Simulation summary

compound & system & theory & remark & Frenkel–Kontorova soliton width for a shear wall [nm] \\
\hline
anti-aligned bilayer SnSe$_{2}$ under interlayer sliding (initial stacking AbC AcB, final stacking AbC BaC) & under a vertical pressure of 2 GPa, sites lettered from the bottom, anions in capitals & optB86b-vdW & the same calculation in r2SCAN+rVV10 missed its lab check; sensitive to the choice of valence shells & 2.17 \\
two-quintuple-layer α-In$_{2}$Se$_{3}$ slab (tetrahedral sides away from the van der Waals gap) during interlayer slip from AbBcA-BaCcB to AbBcA-CbAaC & at -1% biaxial strain, sites lettered from the bottom, anions in capitals & DFT (LDA) & the same calculation in r2SCAN+rVV10 missed its lab check; a layer's own planes slip at some shifts, so it may keep its form only by symmetry & 3.20 \\
a parallel bilayer of BN sliding from Ab Bc to Ab Ca stacking & at +4% biaxial strain, sites lettered from the bottom, anions in capitals & optB86b-vdW & the same calculation in r2SCAN+rVV10 missed its lab check; sensitive to the choice of valence shells & 6.21 \\
parallel-stacked bilayer MoS$_{2}$ along the AbA BcB → AbA CaC sliding path & at +2% biaxial strain, sites lettered from the bottom, anions in capitals & rev-vdW-DF2 & the same calculation in r2SCAN+rVV10 missed its lab check; sensitive to the choice of valence shells & 3.55 \\
anti-aligned bilayer HfS$_{2}$ under interlayer sliding (initial stacking AbC AcB, final stacking AbC BaC) & sites lettered from the bottom, anions in capitals & optB86b-vdW & the same calculation in r2SCAN+rVV10 missed its lab check; sensitive to the choice of valence shells & 4.79 \\
an antiparallel bilayer of HfSe2 sliding from AbC AcB to AbC BaC stacking & at -2% biaxial strain, sites lettered from the bottom, anions in capitals & optB86b-vdW & the same calculation in r2SCAN+rVV10 missed its lab check; rough, as the gap is nearly or fully closed; sensitive to the choice of valence shells & 4.53 \\
bilayer of MoSSe (Se-Mo-S from the bottom) on MoSSe (S-Mo-Se from the bottom) sliding from AbA BcB to AbA CaC stacking & sites lettered from the bottom, anions in capitals & optB86b-vdW & the same calculation in r2SCAN+rVV10 missed its lab check; sensitive to the choice of valence shells & 4.05 \\
bilayer H-MoTe$_{2}$ at 0° twist with one layer sliding from the AbA BcB to the AbA CaC configuration & sites lettered from the bottom, anions in capitals & r2SCAN+rVV10 & this method missed its lab check & 3.66 \\
an antiparallel bilayer of SnS2 sliding from AbC AcB to AbC BaC stacking & at -2% biaxial strain, sites lettered from the bottom, anions in capitals & DFT (LDA) & the same calculation in r2SCAN+rVV10 missed its lab check & 3.54 \\
an antiparallel bilayer of PtS2 sliding from AbC AcB to AbC BaC stacking & under a vertical pressure of 2 GPa, sites lettered from the bottom, anions in capitals & r2SCAN+rVV10 & this method missed its lab check & 2.48 \\
a parallel bilayer of WS2 sliding from AbA BcB to AbA CaC stacking & under a vertical pressure of 4 GPa, sites lettered from the bottom, anions in capitals & optB86b-vdW & the same calculation in r2SCAN+rVV10 missed its lab check; sensitive to the choice of valence shells & 2.70 \\
parallel bilayer InSe sliding from the AbbA BccB to the AbbA CaaC configuration & under a vertical pressure of 8 GPa, sites lettered from the bottom, anions in capitals & r2SCAN+rVV10 & this method missed its lab check & 1.50 \\